Computed values

formula & functional & oxygen 1s binding-energy shift ΔE$_B$ [eV] & left-atom Si 2p core level shift [eV] & Si 2p core-level shift of the right atom [eV] \\
\hline
F–Si–O–Si–OH dimers & Quantum ESPRESSO (PBE, equivalent core) & -0.01 & 2.18 & 1.80 \\